DFT results

## low-density amorphous InGaZnO4 (5.53 g/cm³), Ga atom (neighbours O at 1.82, 1.84, 1.85 and 1.85 Å; nearest metal In at 3.03 Å; 4.74 Å from the defect) at an O vacancy with one H 2.3 Å away (charge 0; as H on metal; the missing O was bonded to 1 Ga and 2 Zn; the metals nearest to the vacant site are Ga at 1.6 Å, Zn at 2.0 Å, Zn at 2.7 Å, Ga at 3.0 Å and Ga at 3.7 Å)
LAK on r2SCAN geometries results
remark: not checked against measurements; a learned potential made the glass; the structure isn't a minimum in HSE06; it may ionize in a larger cell; the isotropic part lacks core polarization; this form is never the stable one in HSE06
A_iso(⁶⁹Ga): 50.1 MHz
principal ⁶⁹Ga hyperfine coupling constant of smallest magnitude: 48.1 MHz
intermediate-magnitude principal value of the ⁶⁹Ga hyperfine tensor: 48.2 MHz
principal value of A(⁶⁹Ga) with the largest magnitude: 54.1 MHz

## amorphous 4:2:3 indium-gallium-zinc oxide, Ga atom (neighbours O at 1.88 and 1.90 Å; H at 1.62 Å; nearest metal Zn at 3.07 Å; 1.62 Å from the defect) with the most spin in its sphere at an O vacancy with one H 2.8 Å away (charge 0; as H on metal; the missing O was bonded to 2 In and 1 Ga; the metals nearest to the vacant site are Ga at 1.8 Å, Ga at 2.3 Å, In at 2.4 Å, Zn at 2.5 Å and In at 2.9 Å)
DFT-r2SCAN results
remark: not checked against measurements; a learned potential made the glass; it may ionize in a larger cell; this method's Ga and In couplings were 30 to 70% too small in two measured radicals; the isotropic part lacks core polarization; this form is never the stable one in HSE06
A_iso(⁶⁹Ga): 2463 MHz
principal ⁶⁹Ga hyperfine coupling constant of smallest magnitude: 2381 MHz
intermediate-magnitude principal value of the ⁶⁹Ga hyperfine tensor: 2387 MHz
principal value of A(⁶⁹Ga) with the largest magnitude: 2620 MHz

## amorphous indium gallium oxide with an atomic In:Ga ratio of 1:1, metal with the most spin at an O vacancy holding one H (charge 0; with one electron trapped on metals)
LAK on r2SCAN geometries results
remark: not checked against measurements; a learned potential made the glass; the isotropic part lacks core polarization; such forms are almost never the stable ones; most sites may ionize in a larger cell
isotropic ⁶⁹Ga hyperfine coupling, mean over 5 sites where that is Ga: 2526 MHz
lowest ⁶⁹Ga Fermi-contact hyperfine coupling across 5 sites where that is Ga: 1527 MHz
highest isotropic ⁶⁹Ga hyperfine coupling constant among 5 sites where that is Ga: 3784 MHz
scatter (1σ) of the isotropic ⁶⁹Ga hyperfine coupling over 5 sites where that is Ga: 891 MHz